Calculated properties

Formula; Symmetry; Functional; Largest shear thickness coupling k2 [%]; Largest clamped film e31f [C/m²]; Largest harvesting figure [GPa]
CaZn3O4; No. 8; r2SCAN meta-GGA; 36.0; 1.54; 24.9
SrCa3Ge2; No. 26; r2SCAN meta-GGA; 1.5; 0.35; 0.52